When a Ga atom (bonded to 4 O; 2.84 Å from the defect) at an O vacancy with two H 4.2 and 7.2 Å away (charge +2; as one H on metal and a hydroxyl; the missing O was bonded to 3 Ga; the metals nearest to the vacant site are Ga at 1.9 Å, Ga at 2.2 Å, Ga at 2.3 Å, Ga at 3.0 Å and Ga at 3.0 Å) in a-InGaO (In:Ga = 1:5) is calculated with HSE06 on r2SCAN geometries (remark: such values missed their lab check; a learned potential made the glass), the ⁷¹Ga C_Q is -15.6 MHz.

When a Ga atom (bonded to 6 O; 3.47 Å from the defect) at an O vacancy with one H 2.9 Å away (charge -1; as H on metal; the missing O was bonded to 3 Ga; the metals nearest to the vacant site are Ga at 1.3 Å, Ga at 1.6 Å, Ga at 2.6 Å, Ga at 3.5 Å and Ga at 3.5 Å) in a-Ga2O3 is calculated with HSE06 on r2SCAN geometries (remark: such values missed their lab check; a learned potential made the glass; metals trap two of the electrons), the ⁷¹Ga C_Q is -7.8 MHz.

When a Ga atom (bonded to 4 O; 3.13 Å from the defect) at interstitial H (charge +1; as a hydroxyl; nearest metals Zn at 2.3 Å, Ga at 2.4 Å, Ga at 2.9 Å, Zn at 3.0 Å and Ga at 3.1 Å) in a-GaZnO (Ga:Zn = 2:1) is calculated with HSE06 on r2SCAN geometries (remark: such values missed their lab check; a learned potential made the glass; includes a lasting rearrangement of the glass), the ⁷¹Ga C_Q is 21.9 MHz.

When a Ga atom (bonded to 5 O; 3.68 Å from the defect) at interstitial H (charge -1; as a hydroxyl; nearest metals Zn at 2.5 Å, Ga at 2.5 Å, Ga at 2.5 Å, Ga at 2.6 Å and Ga at 2.8 Å) in amorphous Ga-Zn oxide (Ga:Zn = 5:1) is calculated with HSE06 on r2SCAN geometries (remark: such values missed their lab check; a learned potential made the glass; metals trap two of the electrons; includes a lasting rearrangement of the glass), the ⁷¹Ga C_Q is -16.8 MHz.

We ran r2SCAN on a Ga atom (bonded to 4 O; 2.43 Å from the defect) at interstitial H (charge +1; as a hydroxyl; nearest metals Zn at 2.2 Å, Zn at 2.4 Å, Ga at 2.4 Å, In at 2.7 Å and Zn at 2.8 Å) in amorphous In-Ga-Zn-O (In:Ga:Zn = 1:3:6) (remark: such values missed their lab check; a learned potential made the glass) and found that its ⁷¹Ga C_Q is 9.4 MHz and its EFG tensor asymmetry is 0.61.

When a Ga atom (neighbours O at 1.83, 1.84, 1.89 and 1.90 Å; nearest metal Zn at 2.78 Å; 2.92 Å from the defect) at an O vacancy (charge +2; the missing O was bonded to 1 Ga and 2 Zn; nearest metals Zn at 1.8 Å, Zn at 1.8 Å, Ga at 2.9 Å, Zn at 3.1 Å and Zn at 3.5 Å) in amorphous Ga-Zn oxide (Ga:Zn = 1:5) is calculated with LAK on r2SCAN geometries (remark: such values missed their lab check; a learned potential made the glass), the ⁷¹Ga C_Q is 23.6 MHz and the EFG tensor asymmetry is 0.65.

We ran r2SCAN with semicore states on a Ga atom (bonded to 4 O at 1.83 to 1.85 Å) in amorphous In-Ga-Zn oxide (In:Ga:Zn = 2:3:1) (defect-free, quenched sample 6) (remark: such values missed their lab check; a learned potential made the glass) and found that its ⁷¹Ga C_Q is -9.3 MHz.

When a Ga atom (bonded to 4 O; 2.44 Å from the defect) at interstitial H (charge -1; as a hydroxyl; nearest metals Zn at 2.2 Å, Zn at 2.3 Å, Ga at 2.4 Å, Ga at 2.5 Å and Zn at 2.6 Å) in a-GaZnO (Ga:Zn = 1:1) is calculated with HSE06 on r2SCAN geometries (remark: such values missed their lab check; a learned potential made the glass; metals trap two of the electrons; includes a lasting rearrangement of the glass), the ⁷¹Ga C_Q is 23.0 MHz.

When a Ga atom (bonded to 4 O; 1.80 Å from the defect) at an O vacancy (charge +2; the missing O was bonded to 2 Ga and 1 Zn; nearest metals Ga at 1.8 Å, Zn at 1.9 Å, Ga at 2.7 Å, Ga at 2.7 Å and Ga at 3.4 Å) in amorphous In-Ga-Zn-O (In:Ga:Zn = 2:1:1) is calculated with r2SCAN (remark: such values missed their lab check; a learned potential made the glass), the ⁷¹Ga C_Q is 23.9 MHz and the EFG tensor asymmetry is 0.48.

When a Ga atom (bonded to 5 O; 3.74 Å from the defect) at interstitial H (charge +1; as a hydroxyl; nearest metals In at 2.6 Å, In at 2.6 Å, In at 2.6 Å, Zn at 2.7 Å and Zn at 3.0 Å) in amorphous InGaZnO4 (cooled at 3 K/ps) is calculated with HSE06 on r2SCAN geometries (remark: such values missed their lab check; a learned potential made the glass), the ⁷¹Ga C_Q is -16.2 MHz.

We ran HSE06 on r2SCAN geometries on a Ga atom (bonded to 4 O; 2.83 Å from the defect) at interstitial H (charge +1; as a hydroxyl; nearest metals Ga at 2.4 Å, In at 2.6 Å, Ga at 2.8 Å, Ga at 2.9 Å and In at 3.0 Å) in a-InGaO (In:Ga = 2:1) (remark: such values missed their lab check; a learned potential made the glass) and found that its ⁷¹Ga C_Q is -16.3 MHz.

When a Ga atom (bonded to 5 O at 1.89 to 2.05 Å) in a-InGaO (In:Ga = 1:2) (non-defective cell, melt-quench realization 7) is calculated with r2SCAN with semicore states (remark: such values missed their lab check; a learned potential made the glass), the ⁷¹Ga C_Q is 12.4 MHz.

We ran HSE06 on r2SCAN geometries on a Ga atom (bonded to 4 O; 3.02 Å from the defect) at interstitial H (charge +1; as a hydroxyl; nearest metals Ga at 2.3 Å, Ga at 2.4 Å, Ga at 2.7 Å, Ga at 3.0 Å and Ga at 3.0 Å) in amorphous In-Ga-Zn-O (In:Ga:Zn = 1:4:1) (remark: such values missed their lab check; a learned potential made the glass) and found that its ⁷¹Ga C_Q is 12.5 MHz.

When a Ga atom (with a share of the trapped electrons; neighbours O at 1.86, 1.87 and 1.89 Å; nearest metal In at 2.54 Å; 3.36 Å from the defect) at interstitial H (charge -1; as a hydroxyl; nearest metals Ga at 2.4 Å, Ga at 2.7 Å, Ga at 2.7 Å, In at 2.7 Å and In at 2.8 Å) in amorphous In-Ga-Zn-O (In:Ga:Zn = 1:3:2) is calculated with HSE06 on r2SCAN geometries (remark: such values missed their lab check; a learned potential made the glass; metals trap two of the electrons, and in HSE06 such forms are almost never as stable as charge +1), the ⁷¹Ga C_Q is -14.3 MHz and the EFG tensor asymmetry is 0.68.

When a Ga atom (bonded to 4 O; 3.73 Å from the defect) at an O vacancy (charge 0; the missing O was bonded to 2 In and 2 Zn; nearest metals In at 1.6 Å, Zn at 1.8 Å, In at 2.3 Å, Zn at 2.5 Å and Zn at 3.4 Å) in amorphous In-Ga-Zn-O (In:Ga:Zn = 2:1:3) is calculated with r2SCAN (remark: such values missed their lab check; a learned potential made the glass), the ⁷¹Ga C_Q is -8.8 MHz and the EFG tensor asymmetry is 0.53.

We ran HSE06 on r2SCAN geometries on a Ga atom (neighbours O at 1.82, 1.83 and 1.84 Å; H at 1.64 Å; nearest metal In at 2.97 Å; 1.64 Å from the defect) at an O vacancy holding one H (charge -1; as H on metal; the missing O was bonded to 1 In and 3 Ga; nearest metals In at 1.5 Å, Ga at 1.7 Å, Ga at 2.1 Å, Ga at 2.7 Å and Ga at 3.0 Å) in amorphous In-Ga oxide (In:Ga = 1:1) (remark: such values missed their lab check; a learned potential made the glass; metals trap two of the electrons, and in HSE06 such forms are almost never as stable as charge +1; includes a lasting rearrangement of the glass) and found that its ⁷¹Ga C_Q is 30.9 MHz and its EFG tensor asymmetry is 0.39.

We ran LAK on r2SCAN geometries on a Ga atom (bonded to 4 O at 1.80 to 1.96 Å) in amorphous In-Ga-Zn-O (In:Ga:Zn = 1:1:2) (non-defective cell, melt-quench realization 7) (remark: such values missed their lab check; a learned potential made the glass) and found that its ⁷¹Ga C_Q is 22.1 MHz.

We ran LAK on r2SCAN geometries on a Ga atom (bonded to 5 O; 2.73 Å from the defect) at interstitial H (charge +1; as a hydroxyl; nearest metals Ga at 2.4 Å, Zn at 2.5 Å, Zn at 2.5 Å, Zn at 2.7 Å and Zn at 2.7 Å) in a-GaZnO (Ga:Zn = 1:2) (remark: such values missed their lab check; a learned potential made the glass; includes a lasting rearrangement of the glass) and found that its ⁷¹Ga C_Q is 17.1 MHz.